Simulation summary

[PBEsol ΔSCF on r2SCAN+rVV10 geometries] bare monoclinic HfO2(-111), surface Hf atom (bonded to 6 O, and to Cl of the adsorbate; 1.3 Å below the adsorbate-free surface's top heavy atom; one of 3 alike) beside the adsorbed product of the step TiCl3* → TiCl2* + Cl* (earlier: TiCl4 dissociates at its bond to Cl), coverage 0.76 per nm² (remark: its lab check passed, but had no case like this; the product may have lower forms; less sure for a transition metal in a compound): Hf 4f7/2 BE shift from the substrate signal = 0.25 eV